WC gives PtNiSi (space group F-43m) (at 10 GPa) a density of states within about 0.2 eV of the Fermi level of 0.562 states/eV per atom and a mean Fermi velocity of 7.087 10⁵ m/s.
r²SCAN gives PdPtGeSi (space group Pm, No. 6) a density of states within about 0.2 eV of the Fermi level of 0.245 states/eV per atom.
PW91 gives CaGaAl2As (space group P3m1, No. 156) (-2% strain applied along the [0001] axis) a density of states within about 0.2 eV of the Fermi level of 0.216 states/eV per atom, an energy relative to the unstrained cell of 2.191 meV/atom and a uniaxial stress, positive in tension of -1.469 GPa.
PBE+D3(BJ) predicts that Ga2SSe2 (space group P3m1, No. 156) (under 3 GPa pressure) has a density of states within about 0.2 eV of the Fermi level of 0.265 states/eV per atom.